First-principles data

Sc$_2$FeAgC (No. 123) | r²SCAN | mean Bader charge (Sc) 1.63 e | mean Bader charge (Fe) 0.07 e | mean Bader charge (Ag) -1.42 e | mean Bader charge (C) -1.91 e
LaPtAuSi2 (P4/nmm) | r²SCAN | mean interband ε2 from 800 to 2500 nm 21
PuTc$_2$Ge$_2$C (No. 123) | r²SCAN | magnetic moment 0.91 μB/atom
CaAuGa6 (P4/mmm) | r²SCAN | shear modulus 12.7 GPa | Young's modulus 35.8 GPa | Poisson ratio 0.41 | density 6.98 g/cm³ | hydrostatic bulk modulus 66.3 GPa | universal anisotropy index 1.1